Cd3SSe4Zn2 (Imm2, orthorhombic) by DD-r2SCANH with spin-orbit coupling -> calculated energy band gap 2.18 eV
MoN2Nb (Pmmn, orthorhombic) by hybrid DFT (HSE06) -> calculated energy band gap 0.00 eV
Sr5Bi3N (I4/mcm) by G0W0 with spin-orbit coupling -> calculated energy band gap 1.01 eV
GaHo3Te2 (Immm, orthorhombic) by hybrid DFT (HSE06) (remark: 4f levels left out) -> calculated energy band gap 0.00 eV
tetragonal BeO4S, start: r²SCAN by GW (G0W0@r2SCAN) -> calculated energy band gap 11.08 eV
O3PbZr (Pbam, orthorhombic) by hybrid DFT (HSE06) -> calculated energy band gap 3.93 eV
Se3SnTi (Pnma, orthorhombic) by HSE06+D3 -> calculated energy band gap 0.37 eV
AgCuGeSe3 (Cc, monoclinic) by hybrid DFT (HSE06) -> calculated energy band gap 0.45 eV
CIn2OTi4 (P-3m1, trigonal) by hybrid DFT (HSE06) -> calculated energy band gap 0.00 eV
Mn6Co5Ga (Cmmm) by DFT (r2SCAN) -> calculated energy band gap 0.00 eV
Gd2LiS3 (C2/c, monoclinic) by hybrid DFT (HSE06) -> calculated energy band gap 0.00 eV
Ba2GeO4 (Pnma, orthorhombic) by DFT (r2SCAN) -> calculated energy band gap 4.99 eV
Ge3PbSe4 (R3m, rhombohedral) by hybrid DFT (HSE06) -> calculated energy band gap 0.73 eV
AuK2P (Cmcm, orthorhombic) by an optimally tuned hybrid with spin-orbit coupling -> calculated energy band gap 1.69 eV
Al7O44SbTe16 (P1, triclinic) by r2SCANh -> calculated energy band gap 1.45 eV
AsCuGa2Te2 (Cc, monoclinic) by hybrid DFT (HSE06) -> calculated energy band gap 1.07 eV
Cd2GeSe4 (I-4, tetragonal) by G0W0 with spin-orbit coupling -> calculated energy band gap 2.05 eV
rocksalt MgS (Fm-3m, cubic) by hybrid DFT (HSE06) -> calculated energy band gap 3.80 eV
corundum-type Mg4O9Ta2, start: r²SCAN by GW (G0W0@r2SCAN) -> calculated energy band gap 6.94 eV
TaW4 (R-3m) by DFT (r2SCAN) -> calculated energy band gap 0.00 eV
MnPt2Al4 (R-3m) by r2SCAN+rVV10 -> calculated energy band gap 0.00 eV
GdRh4Sr (F-43m, cubic) by DFT (r2SCAN) -> calculated energy band gap 0.00 eV
Ca8Fe8La8Mn7O48Rh (P1, triclinic) by r2SCAN+U -> calculated energy band gap 0.26 eV
Ni16O32ScTi7 (P-43m, cubic) by hybrid DFT (HSE06) -> calculated energy band gap 0.00 eV